compound	space group	system	functional	remark	log10 of the equilibrium pairing constant (the pairs' concentration over the product of the lone atoms', all per host atom, in dilute solution at 100 °C)	log10 of the equilibrium pairing constant (the pairs' concentration over the product of the lone atoms', all per host atom, in dilute solution at 400 °C)
hexagonal Ru	P63/mmc, #194	interstitial N paired with Mn substituting for Ru, 96-site supercell	PBEsol on rescaled r²SCAN geometries	not checked against measurements; the functionals find different magnetic states; only an order of magnitude, with no vibrational entropy	8.7	5.2